Calculated properties

Crystal & Symmetry & Functional & Bulk modulus B [GPa] \\
\hline
Hf4BP3 & Pm-3m & SevenNet-0 (machine-learned potential) & 134 \\
VNbK2S4 & P-6m2 & SevenNet-0 (machine-learned potential) & 57 \\